First-principles data

Task: estimate the r²SCAN+rVV10 result for the band of the C-H stretch of CH3 bonded to N (the lower in wavenumber of 2 such; one mode per cell) at the reacting site after the step Ge-H* + Hf(NEtMe)4 → Ge-NEtMe* + HfH(NEtMe)3 on H-saturated Ge(100)-2×1 (two H per dimer, one on each Ge) (1.3 nm² surface cell) (remark: the product may have lower forms).
Answer: average length of the stretching bonds 1.103 angstrom and Cartesian interatomic force constant along the bond 27.0 eV/Å²